First-principles data

When Cd2BeTe3 (space group P61) is calculated with r2SCAN+rVV10, the formation energy per atom is -0.47 eV/atom.

We ran r2SCAN+U on B8 manganese monoxide and found that its rigidity modulus is 51 GPa and its Young's modulus is 138 GPa. Measurements on MnO (cubic, Fm-3m) find a Young's modulus of 173 GPa (293 K, polycrystal average from single-crystal data). Measurements on MnO (rock salt, Fm-3m) find a shear modulus of 69 GPa (280 K, Hill average of single-crystal constants, pulse ultrasonics).